Computed values

triclinic AuBi2F12 in P-1, No. 2 was studied in rVV10, where its a-axis length equals 5.149 angstrom, its unit cell dimension b equals 5.375 angstrom, its lattice parameter c equals 8.495 angstrom, its theoretical density equals 6.434 g/cm³, its average nearest-neighbor distance equals 2.071 angstrom and its average layer-to-layer distance equals 4.605 angstrom.
Hg_In in monoclinic InNbO4 (indium niobate) in P2/c, No. 13 (1 out of 4) was studied in r²SCAN, where its a-axis length equals 4.886 angstrom, its unit cell dimension b equals 5.855 angstrom, its lattice parameter c equals 5.167 angstrom, its average of the 6 shortest interatomic distances from the doping site equals 2.256 angstrom and its per-atom volume change ΔV/V_0 equals 1.798 %.